Calculated properties

According to r2SCAN+rVV10, a C atom (in C2H5N; bonded to 3 H and N) of the adsorbed product of the step NMe2* → MeN=CH2* + H* (earlier: NMe2 is adsorbed alone) on uncovered (110) face of molybdenum (surface coverage 0.89 nm⁻²) (remark: the product may have lower forms) has a minimum C–H bond length of 1.09 Å, a maximum C–H bond length of 1.10 Å, a bond distance R(C–N) of 1.46 Å and a perpendicular height above the outermost heavy atom of the adsorbate-free substrate of 3.0 Å.
According to r2SCAN+rVV10, a C atom (bonded to 2 H and C, and to Ru of the surface; one of 2 alike) of intact adsorbed C2H4 on Ru(0001), with a quarter layer of O in hcp hollows (2×2) (coverage 0.99 per nm²) has a minimum C–H bond length of 1.08 Å, a maximum C–H bond length of 1.09 Å, an internuclear distance of the carbon-carbon bond of 1.40 Å, an adsorbate–substrate bond distance d(C–Ru) of 2.27 Å and a perpendicular height above the outermost heavy atom of the adsorbate-free substrate of 1.1 Å.
At the r2SCAN+rVV10 level, a C atom (bonded to 3 H and N; C-N 1.45 Å; one of 7 alike) of intact adsorbed Hf(NMe2)4 on clean (-111) face of ZrO2 in the monoclinic phase (surface coverage 0.75 nm⁻²) shows a minimum C–H bond length of 1.09 Å, a maximum C–H bond length of 1.10 Å and a perpendicular height above the outermost heavy atom of the adsorbate-free substrate of 4.0 Å.